{"compound": "diamond cubic Si", "space_group": "Fd-3m, cubic", "system": "H diffusing interstitially, path: the lowest for long-range travel, charge +1", "method": "r2SCAN", "activation energy for migration [eV]": 0.48}
{"compound": "diffusion of the Al self-interstitial along the Σ7 (321)[-111] symmetric tilt grain boundary in CsCl-type NiAl", "method": "PBEsol", "remark": "not checked against measurements", "ΔEm ([-111]) [eV]": 1.02}
{"compound": "zinc-blende SiGe", "space_group": "F-43m", "system": "F migration by the interstitial mechanism, an ordered alloy, path: the lowest for long-range travel, charge -1", "method": "HSE06", "remark": "not checked against measurements", "activation energy for migration [eV]": 0.93, "ΔVm (> 0 if the migration barrier rises under compression) [Å³]": 1.1, "rate of change of the diffusion barrier with equibiaxial tensile strain in the (001) plane, lowest value over orientations [meV/%]": -73, "dE_m/dε for in-plane biaxial strain, (001) plane (ε > 0 in tension, max. over orientations) [meV/%]": 26, "lowest (signed) strain coefficient of the migration energy among orientations, under uniaxial tension along [110] [meV/%]": -100, "maximum strain derivative of the migration barrier over orientations, uniaxial stress along [110] (tensile strain positive) [meV/%]": 32}
{"compound": "TaSi2", "space_group": "P6222, hexagonal", "system": "vacancy-mediated Ta self-diffusion, self-diffusion", "method": "RPBE on r²SCAN geometries", "remark": "not checked against measurements; activation energies built on it missed their lab check", "Em (3D) [eV]": 5.29}
{"compound": "the Al adatom on Sc-terminated C15 Al2Sc(100)", "system": "ideal cut, lowest-energy termination", "method": "RPBE", "remark": "the same calculation in r2SCAN missed its lab check on pure metals' adatoms; may include the magnetism of the slab's underside; this ideal face wouldn't be stable in equilibrium", "activation barrier for surface hopping along the slower of two axes at right angles [eV]": 1.04, "energy barrier to surface migration in the faster of two mutually perpendicular directions [eV]": 0.94}
{"compound": "ruthenium adatom on the mixed aluminum–ruthenium termination of Os2Al3-type Ru2Al3(103)", "system": "ideal cut, lowest-energy termination", "method": "RPBE", "remark": "the same calculation in r2SCAN missed its lab check on pure metals' adatoms; uses lower magnetic states in which it wasn't relaxed", "migration energy Em for motion along [010] [eV]": 1.29, "Ea of diffusion ∥ [010], formation energy included, stoichiometric crystal at 300 °C [eV]": 2.04}
{"compound": "diffusion of the Si self-interstitial along the (110) twin boundary in MnP-type NiSi", "method": "PBEsol", "remark": "not checked against measurements; the defect's lowest form includes an antisite, and might come apart", "ΔEm ([001]) [eV]": 1.35}
{"compound": "4H-SiC", "space_group": "P63mc, hexagonal", "system": "As diffusing interstitially, path: the lowest for long-range travel within one plane, charge +3", "method": "HSE06", "remark": "not checked against measurements", "activation energy for migration [eV]": 1.89, "ΔVm (> 0 if the migration barrier rises under compression) [Å³]": -10.9, "∂Em/∂ε_biax in the (001) plane, tensile strain positive [meV/%]": 275, "lowest (signed) strain coefficient of the migration energy among orientations, under uniaxial tension along [100] [meV/%]": 43, "maximum strain derivative of the migration barrier over orientations, uniaxial stress along [100] (tensile strain positive) [meV/%]": 190}
{"compound": "C", "space_group": "Fd-3m", "system": "B migration by the interstitial mechanism, path: the lowest for long-range travel, charge +1", "method": "PBEsol", "activation energy for migration [eV]": 0.67}
{"compound": "Ta2C", "space_group": "P-3m1, trigonal", "system": "Cu diffusing by the vacancy mechanism, on Ta's site, paired with a vacancy of Ta", "method": "PBEsol on r²SCAN geometries", "remark": "not checked against measurements; activation energies built on it missed their lab check", "Em in the (001) plane [eV]": 3.07, "upper bound on the 3D migration barrier [eV]": 3.46, "maximum saddle-point energy of the dopant-moving jumps, with the lowest dopant–vacancy pair as zero [eV]": 2.99}
{"compound": "β-Ga2O3", "space_group": "C2/m, monoclinic", "system": "Ca diffusing interstitially, path: the lowest for long-range travel along one line, charge +2", "method": "r2SCAN", "remark": "not checked against measurements", "activation energy for migration [eV]": 0.90}
{"compound": "diffusion of the Si vacancy in bulk CoSi2", "method": "r2SCAN", "remark": "this method missed its lab check", "diffusion barrier [eV]": 1.91}
{"compound": "diffusion of the Co vacancy along the coincidence interface of Si-terminated CoSi2(111) with β-Si3N4(0001)", "system": "matched at 4:1 surface cells, rotated by 0°, Si3N4 strained by -1.2% and -1.2%", "method": "RPBE", "remark": "the same calculation in r2SCAN missed its lab check; an idealized interface", "ΔEm ([-101]) [eV]": 2.81, "ΔEm ([1-21]) [eV]": 2.81, "migration barrier along the easiest direction, referenced to bulk [eV]": 0.49, "migration barrier in the easiest direction minus the bulk's, plus the segregation energy [eV]": -0.27}
{"compound": "monoclinic HfO2", "space_group": "P21/c", "system": "In migration by the interstitial mechanism, path: the lowest for long-range travel within one plane, charge +3", "method": "r2SCAN", "remark": "not checked against measurements", "activation energy for migration [eV]": 2.39}
{"compound": "cuprite (Cu2O)", "system": "Na diffusing interstitially, path: the lowest for long-range travel, charge +1", "method": "PBEsol", "remark": "not checked against measurements", "activation energy for migration [eV]": 0.11, "ΔVm (> 0 if the migration barrier rises under compression) [Å³]": -2.4, "rate of change of the diffusion barrier with equibiaxial tensile strain in the (001) plane, lowest value over orientations [meV/%]": -34, "dE_m/dε for in-plane biaxial strain, (001) plane (ε > 0 in tension, max. over orientations) [meV/%]": 82, "lowest (signed) strain coefficient of the migration energy among orientations, under uniaxial tension along [110] [meV/%]": -33, "maximum strain derivative of the migration barrier over orientations, uniaxial stress along [110] (tensile strain positive) [meV/%]": 23}
{"compound": "Al vacancy on Al/Ni-terminated D513 Ni2Al3(01-11)", "system": "ideal cut, lowest-energy termination", "method": "r2SCAN", "remark": "this method missed its lab check on pure metals' adatoms; its lowest form is Ni vacancy plus Ni on Al's site; a lower form of the defect may exist; this ideal face wouldn't be stable in equilibrium", "migration energy Em for motion along [100] [eV]": 0.61, "Ea of diffusion ∥ [100], formation energy included, stoichiometric crystal at 300 °C [eV]": 2.21, "migration barrier along [100] relative to the lowest metastable state on the path [eV]": 0.57, "migration energy perpendicular to [100] [eV]": 1.50, "Ea of diffusion ⊥ [100], formation energy included, stoichiometric crystal at 300 °C [eV]": 3.10, "transition-state energy above the lowest-lying metastable state on the migration path across [100] [eV]": 1.46}